First-principles data

* ZrO2 in Pca2_1, polar orthorhombic structure with a > c > b, pulled along [001], all other stress components relaxed to zero: r2SCAN meta-GGA Zr-O bond length (most elongated bond of this type) under a tensile strain of 7.9% 2.368 angstrom, Zr-O bond length (most elongated bond of this type) under a tensile strain of 8.8% 2.458 angstrom, Zr-O bond length (most elongated bond of this type) under a tensile strain of 10% 2.674 angstrom